1. monoclinic S$_{2}$SeTe$_{2}$Zn$_{5}$ [Cm]: Stillinger-Weber (force field) minimum optical phonon frequency ω$_{min}$ at the Γ point (imaginary modes negative) 79.18 cm^-1
2. Ru3Co4Ag [Cm]: PET-OMat-S (machine-learned potential) minimum optical phonon frequency ω$_{min}$ at the Γ point (imaginary modes negative) 82.24 cm^-1
3. β-cristobalite silica [I$\bar{4}$2d]: DFT (PBEsol) minimum optical phonon frequency ω$_{min}$ at the Γ point (imaginary modes negative) 125.4 cm^-1, one-third of the trace of the high-frequency dielectric tensor 2.221, n$_{∞}$ (orientational average) 1.490, double refraction (n$_{e}$ − n$_{o}$) 0.003 [observed: SiO2 (amorphous): electronic permittivity 2.15 (high-frequency dielectric constant), refractive index 1.458 (visible); SiO2 (quartz, P3121): size of the birefringence 0.009 (approximate value)]
4. rhombohedral Cd$_{2}$SSe$_{4}$Zn$_{3}$ [R3m]: MACE-MPA-0 (machine-learned potential) minimum optical phonon frequency ω$_{min}$ at the Γ point (imaginary modes negative) 27.55 cm^-1
5. LuRu2GaC [Cmcm]: PET-OMat-S (machine-learned potential) minimum optical phonon frequency ω$_{min}$ at the Γ point (imaginary modes negative) 85.22 cm^-1
6. tetragonal BaFGeSc [P4/nmm]: PET-MAD-S 1.6 (machine-learned potential) minimum optical phonon frequency ω$_{min}$ at the Γ point (imaginary modes negative) 50.90 cm^-1
7. Pb2BiI [R-3m]: DFT (PBEsol) minimum optical phonon frequency ω$_{min}$ at the Γ point (imaginary modes negative) 47.79 cm^-1
8. TiNi2 [Fd-3m]: MACE-MPA-0 (machine-learned potential) minimum optical phonon frequency ω$_{min}$ at the Γ point (imaginary modes negative) 49.53 cm^-1
9. tetragonal HfZnZr$_{4}$ [P4/mmm]: DFT (PBEsol) minimum optical phonon frequency ω$_{min}$ at the Γ point (imaginary modes negative) 51.19 cm^-1
10. TiCuGa2 [Cmcm]: DFT (PBEsol) minimum optical phonon frequency ω$_{min}$ at the Γ point (imaginary modes negative) 79.27 cm^-1
11. triclinic Cl$_{2}$Ge$_{3}$H$_{10}$N$_{2}$O$_{4}$ [P$\bar{1}$]: MACE-MPA-0+D3(BJ) (machine-learned potential) minimum optical phonon frequency ω$_{min}$ at the Γ point (imaginary modes negative) 37.71 cm^-1
12. AlB2-type TaB2 [P6/mmm], +3.6% uniaxial strain along [11-20]: optB88-vdW minimum optical phonon frequency ω$_{min}$ at the Γ point (imaginary modes negative) 330.3 cm^-1